Calculated properties

Rh<sub>2</sub>Cr<sub>2</sub>N (P4/mmm, No. 123)
functional: r²SCAN
magnetic moment: 0.00 μB/atom

SnAlAgS<sub>4</sub> (Imma, No. 74)
functional: r2SCANh
magnetic moment: 0.00 μB/atom

CuCa<sub>4</sub> (C2/m, No. 12)
functional: r²SCAN
magnetic moment: 0.00 μB/atom

Hf<sub>5</sub>N<sub>2</sub> (R-3m, No. 166)
functional: r²SCAN
magnetic moment: 0.00 μB/atom

ZrTe<sub>4</sub> (I4<sub>1</sub>/amd, No. 141)
functional: r²SCAN
magnetic moment: 0.00 μB/atom

SnAg<sub>2</sub>SrS<sub>4</sub> (I222, No. 23)
functional: r2SCAN+rVV10
magnetic moment: 0.00 μB/atom

AuCdSn (F-43m)
functional: r²SCAN
magnetic moment: 0.00 μB/atom

HgCu<sub>2</sub>SiTeS<sub>3</sub> (Cm, No. 8)
functional: r²SCAN
magnetic moment: 0.00 μB/atom

lead(IV) sulfide (P6<sub>3</sub>mc, No. 186)
functional: HSE06+D3
magnetic moment: 0.00 μB/atom

ScMgSn (I4/mmm)
functional: r²SCAN
magnetic moment: 0.00 μB/atom

SnZnSbP (I2<sub>1</sub>2<sub>1</sub>2<sub>1</sub>, No. 24)
functional: r2SCAN+rVV10
magnetic moment: 0.00 μB/atom

Ni<sub>4</sub>ZrGe<sub>2</sub> (P4<sub>2</sub>/mnm, No. 136)
functional: r²SCAN
magnetic moment: 0.00 μB/atom